Simulation summary

| compound | case | functional | remark | reacting H···C separation at the transition state [Å] | reacting Mo···O separation at the transition state [Å] | reacting O···H separation at the transition state [Å] | reacting Mo···C separation at the transition state [Å] |
|---|---|---|---|---|---|---|---|
| non-crystalline SiO$_2$ with 4.1 surface OH groups per square nanometer | reaction O-H* + Mo(cht)(CO)3 → O-Mo(CO)3(cht·H)* (Mo(cht)(CO)3 = tricarbonyl(cycloheptatriene)molybdenum) at a full inhibitor layer of trimethoxy(propyl)silane (bound by Si(nPr)(OMe)3 + H* → SiC5H13O2* + CH4O; 2.8 per nm²), less one molecule per cell,, 1.45 nm² cell | r2SCAN+rVV10 | an unconfirmed saddle; one patch of a glass that a learned potential made; the slab has a lower form | 1.23 | 3.33 | 1.57 | 2.44 |